Calculated properties

Crystal & Case & Theory & Remark & Result \\
\hline
SiH$_{3}$Br* → SiH$_{3}$* + Br* on the Sc/Si-terminated ScSi(010) surface (lattice constants c < a < b) & - & rev-vdW-DF2 & not checked against measurements & reaction energy relative to isolated adsorbed species, without coadsorbate interactions -1.20 eV \\
the reaction CH3CH* → CH2CH* + H* on Rh(100) & - & r²SCAN+rVV10//rev-vdW-DF2 & not checked against measurements & reaction energy relative to isolated adsorbed species, without coadsorbate interactions -0.37 eV \\
organosilica glass (SiCOH) with equimolar CH3 and Si (model composition Si$_{22}$C$_{22}$O$_{33}$H$_{66}$) & reaction Si-CH3 + HBr → Si-Br + CH4 of one molecule with one Si-CH3 bond, one bond selected for low E$_{product}$, r = 1.85 Å, θ(Si–C–X) = 111°/111°/112°, nearest neighbors of attacked Si: 2 O and 2 C, of leaving C: 3 H and 1 Si & r²SCAN+rVV10 & this method missed its lab check on reaction energies; the glass is a bond-switching model & ΔE$_{rxn}$ (vs. free molecule + empty glass, by-product removed to the gas phase, negative = favourable) -1.20 eV \\
a-As$_{2}$Se$_{3}$ & reaction As-Se + HF → As-F + H-Se of one molecule with one As-Se bond, for one 2.49 Å As–Se bond chosen for its low-energy transition state, attacked As coordinated by 3 Se, leaving Se by 2 As, As–Se–As angle 90° & r²SCAN on r²SCAN+rVV10 geometries & the same calculation in r2SCAN+rVV10 missed its lab check on reaction energies; a learned potential made the glass & ΔE$_{r}$ with respect to the isolated gas molecule and the empty glass host (exothermic if < 0) 0.47 eV \\